Simulation summary

Crystal & Space group & Case & Theory & Remark & Result \\
\hline
SnSi$_3$ & R3m & - & HSEsol & - & calculated band gap 0.60 eV \\
Ge$_3$Si$_3$N$_8$ & C2 & O substitutional on N (O$_\text{N}$) (site 1 of 4), with 12.5% oxygen & DFT-PBE & doubtful & net spin moment of the cell 0.396 μB; largest spin moment on one atom 0.091 μB \\